Simulation summary

When an isolated pair of neutral N and Zr atoms (lowest electronic state found, head-on collision, by centre-of-mass energy) is calculated with scalar-relativistic PBE0 (remark: not checked against measurements), the r$_{min}$ at 1000 eV is 0.4155 Å and the r$_{min}$ at 3000 eV is 0.2681 Å. We ran HSE06 hybrid DFT on one N atom replacing one O atom in a-InGaZnO$_{4}$ at a reduced density of 5.24 g/cm³ (mean of 7 sites, defect anion surrounded by 2 Ga and 1 Zn, Fermi energy at the conduction band edge, with respect to 1/2 N$_{2}$ and 1/2 O$_{2}$) (remark: a learned potential made the glass; not checked against measurements, and a related check on crystals missed; a single hole may be bound too weakly) and found that its defect formation energy, q = 0 is 4.56 eV. When one impact of a neutral 14 eV Ar atom on (0001) surface of graphite (incidence angle 45° from the surface normal, impact parameters 1.26 and 0.43 Å to two top-layer C atoms, slab at 0 K, depth measured from the topmost host atom, positive inward) is calculated with r2SCAN molecular dynamics (remark: one trajectory, not a mean), the kinetic energy of the projectile at t = 46.8 fs is 5.82 eV, the kinetic energy of the projectile at t = 59.1 fs is 5.84 eV, the kinetic energy of the projectile at t = 71.3 fs is 5.97 eV, the kinetic energy of the projectile at t = 83.3 fs is 6.05 eV, the kinetic energy of the projectile at t = 95.3 fs is 6.09 eV and the kinetic energy of the projectile at t = 107.3 fs is 6.09 eV. When oxygen vacancy in amorphous In–Zn–O (In:Zn = 1:2) (N = 156 atoms, sample 4) is calculated with r2SCAN meta-GGA (remark: a learned potential made the glass; not checked against measurements; the RPA puts such levels lower in energy), the +2/0 transition level depth below the conduction band edge, from the global-minimum site of each charge state is -0.69 eV. When Sc substituting for Al at the coincidence interface of Al3Sc(111) with two sheets of graphene (1 antisite/0.87 nm², 3:16 surface cells, 30° twist, 1.8% and 1.8% graphene strain) is calculated with rev-vdW-DF2 (remark: the same calculation in r2SCAN missed its lab check; an idealized interface, with no sites tried inside the graphene), the Rice-Wang change in the work of separation per antisite atom (negative if embrittling) (antisite atom on the graphene fracture surface) is 3.87 eV. When an In atom (bonded to 6 O at 2.15 to 2.30 Å) in amorphous In-Ga-Zn-O (In:Ga:Zn = 4:1:1) (sample 1, generated by quenching, no defect introduced) is calculated with r2SCAN meta-GGA (remark: such values missed their lab check, which had only other elements; a learned potential made the glass), the ¹¹⁵In nuclear quadrupole coupling constant (C_Q) is 160 MHz and the quadrupolar asymmetry parameter η$_{Q}$ is 0.84. We ran r2SCAN meta-GGA on V_O–F complex near the a-Al$_{2}$O$_{3}$/a-InGaZn$_{4}$O$_{7}$ interface (distance from interface 1 into the amorphous Al$_{2}$O$_{3}$: 0.1 Å) (remark: one site in one model; shallow levels aren't counted) and found that its Fermi-level-independent charge state in the band gap of amorphous InGaZn$_{4}$O$_{7}$ is 1 e. We ran PBEsol (partly with r2SCAN force constants) + T-matrix and Boltzmann transport on arsenic at the oxygen position ($\mathrm{As_{O}}$) in rock-salt MgO (defect density 1e20 cm-3, +1 charge state, 2 unpaired spins, electron-phonon scattering not included) (remark: the same calculation in r2SCAN missed its lab check on dopants that give free carriers; the defect's scattering is probably a little low; leaves out scattering by the defect's spin or reorientation) and found that its lattice thermal conductivity κ$_{L}$ at 200 K is 46.7 W/m-K, its lattice thermal conductivity κ$_{L}$ at 400 K is 26.8 W/m-K and its lattice thermal conductivity κ$_{L}$ at 600 K is 18.6 W/m-K. We ran harmonic transition-state theory on rev-vdW-DF2 on the reaction SiH2OC(CH3)(CHC(CH3)(O))* → acac* + SiH2* on Co(0001) (acac: acetylacetonate) (remark: this method missed its lab check on barriers; the saddle has no imaginary mode on a rigid slab; the barrier may be far too high, as the path may not begin at the reactant's lowest pose) and found that its log10 k$_{f}$(200 °C) in s⁻¹ is 4.6, its log10 k$_{f}$(300 °C) in s⁻¹ is 6.0, its log10 k$_{f}$(400 °C) in s⁻¹ is 7.0 and its base-10 logarithm of the per-site reverse rate constant in s⁻¹ at 300 °C and unit coverages is 8.3. When gaseous AsFCl⁻ (singlet, anion of: chlorofluoroarsenic) is calculated with r2SCAN-D4//ωB97X-D3(BJ), the relative electronic energy of the triplet (singlet = 0) is 0.02 eV. When Ta/N co-substituted tetragonal ZrO$_{2}$ of space group P42/nmc, with Ta on 3.12% of cation sites and N on 1.56% of anion sites (fully relaxed, single Zr$_{31}$TaO$_{63}$N SQS) is calculated with r2SCAN+rVV10, the volume/cation is 33.57 Å3. When orthorhombic Sn$_{6}$Zn$_{3}$Ca$_{2}$ (Cmcm) (r2SCAN cell and atomic positions, with b > a > c) is calculated with PBEsol + Boltzmann transport with a constant relaxation time (remark: the same calculation in r2SCAN missed its lab check on Hall coefficients for a constant mean free path; the mean Hall coefficient's sign depends on the scattering that is assumed), the normal Hall coefficient at 295 K (low field along a, negative for n-type conduction) is 13.5 ×10⁻¹⁰ m³/C, the low-field ordinary Hall constant at 295 K for a field applied along the b direction (positive if hole-like) is -2.41 ×10⁻¹⁰ m³/C, the 295 K low-field ordinary Hall coefficient (B along c, electrons negative, holes positive) is 10.4 ×10⁻¹⁰ m³/C and the directional mean of the ordinary Hall coefficient for ω$_{cτ}$ ≪ 1 at 295 K (R$_{H}$ < 0 for electrons) is 7.15 ×10⁻¹⁰ m³/C.